Simulation summary

compound; case; method; remark; result
unsupported (111) nanosheet comprising 5 cationic layers of m-HfO2 (P21/c); bare; r²SCAN+rVV10; not checked against measurements; "average surface M–O_2c bond length 1.99 Å; mean net Bader charge of surface O coordinated to 2 metal atoms -1.26 e; average surface M–O_3c bond length 2.14 Å; mean net Bader charge of surface O coordinated to 3 metal atoms -1.33 e; average surface M–O_4c bond length 2.20 Å; mean net Bader charge of surface O coordinated to 4 metal atoms -1.34 e"
unsupported (-101) nanosheet comprising 8 cationic layers of m-Hf0.5Zr0.5O2 (P21/c); Hf and Zr in alternate planes, bare; r²SCAN+rVV10; not checked against measurements; "average surface M–O_2c bond length 2.00 Å; mean net Bader charge of surface O coordinated to 2 metal atoms -1.29 e; average surface M–O_3c bond length 2.10 Å; mean net Bader charge of surface O coordinated to 3 metal atoms -1.30 e"
unsupported (-101) nanosheet comprising 8 cationic layers of m-ZrO2 (P21/c); 2×1 cell, bare; r²SCAN+rVV10; not checked against measurements; "average surface M–O_2c bond length 2.00 Å; mean net Bader charge of surface O coordinated to 2 metal atoms -1.29 e; average surface M–O_3c bond length 2.11 Å; mean net Bader charge of surface O coordinated to 3 metal atoms -1.31 e"